Computed values

Compound & Symmetry & System & Method & D(E) averaged from about 0.4 eV below to about 0.4 eV above EF [states/eV per atom] \\
\hline
MgLa2InN & P4/mmm, #123 & neutral point defect In_i, periodic cell with 30 atoms & hybrid DFT (HSE06) & 0.301 \\
Pt2Cu3 & C2/m & - & hybrid DFT (HSE06) & 0.335 \\